Computed values

Si4 Ti1 V1 (Amm2), (010) facet, film 3.5 angstroms in thickness
functional: PBEsol
work function φ: 4.6 eV

manganese chromite (MnCr₂O₄) (F4̄3m)
functional: r2SCAN
highest spin moment of any atom: 3.932 Bohr magnetons